Simulation summary

DFT-r2SCAN gives Ca2Pt3ZnGa4 (P-4m2) a plasma frequency of 5.13 eV, a rms Fermi velocity of 6.47 ×10⁵ m/s, a resistivity times mean free path of 12.5 ×10⁻¹⁶ Ω m², a lowest plasma frequency of 3.42 eV, a highest plasma frequency of 5.80 eV and a resistivity times mean free path along best axis of 9.74 ×10⁻¹⁶ Ω m². DFT-r2SCAN predicts that Sr4Ag (I4/m) has a plasma frequency of 2.89 eV, a rms Fermi velocity of 4.00 ×10⁵ m/s, a resistivity times mean free path of 26.7 ×10⁻¹⁶ Ω m², a lowest plasma frequency of 2.81 eV, a highest plasma frequency of 3.04 eV and a resistivity times mean free path along best axis of 24.0 ×10⁻¹⁶ Ω m². DFT-r2SCAN predicts that Al1 B2 Ti2 (P4/mbm, no. 127) has a plasma frequency of 2.91 eV, a rms Fermi velocity of 3.47 ×10⁵ m/s, a resistivity times mean free path of 20.5 ×10⁻¹⁶ Ω m², a lowest plasma frequency of 2.20 eV, a highest plasma frequency of 3.97 eV and a resistivity times mean free path along best axis of 10.5 ×10⁻¹⁶ Ω m². DFT-r2SCAN gives Ag4 Al1 La2 Zn3 (P-4m2, no. 115) a plasma frequency of 4.04 eV, a rms Fermi velocity of 4.31 ×10⁵ m/s, a resistivity times mean free path of 13.8 ×10⁻¹⁶ Ω m², a lowest plasma frequency of 3.13 eV, a highest plasma frequency of 4.43 eV and a resistivity times mean free path along best axis of 11.4 ×10⁻¹⁶ Ω m². DFT-r2SCAN predicts that Hf3 N8 Sc1 Zr4 (R-3m, no. 166) has a plasma frequency of 6.72 eV, a rms Fermi velocity of 8.32 ×10⁵ m/s, a resistivity times mean free path of 9.68 ×10⁻¹⁶ Ω m², a lowest plasma frequency of 6.15 eV, a highest plasma frequency of 6.99 eV and a resistivity times mean free path along best axis of 9.06 ×10⁻¹⁶ Ω m². DFT-r2SCAN gives Au4 Ho1 (I4/m, no. 87) a plasma frequency of 4.92 eV, a rms Fermi velocity of 7.63 ×10⁵ m/s, a resistivity times mean free path of 17.3 ×10⁻¹⁶ Ω m², a lowest plasma frequency of 4.89 eV, a highest plasma frequency of 4.94 eV and a resistivity times mean free path along best axis of 16.4 ×10⁻¹⁶ Ω m². DFT-r2SCAN gives Ag6 Al1 F12 (R-3, no. 148) a plasma frequency of 0.44 eV, a rms Fermi velocity of 0.75 ×10⁵ m/s, a resistivity times mean free path of 234 ×10⁻¹⁶ Ω m², a lowest plasma frequency of 0.24 eV, a highest plasma frequency of 0.51 eV and a resistivity times mean free path along best axis of 180 ×10⁻¹⁶ Ω m². DFT-r2SCAN gives As1 S1 Sc3 (Pnma, no. 62) a plasma frequency of 1.69 eV, a rms Fermi velocity of 1.90 ×10⁵ m/s, a resistivity times mean free path of 34.5 ×10⁻¹⁶ Ω m², a lowest plasma frequency of 1.19 eV, a highest plasma frequency of 1.94 eV and a resistivity times mean free path along best axis of 27.2 ×10⁻¹⁶ Ω m².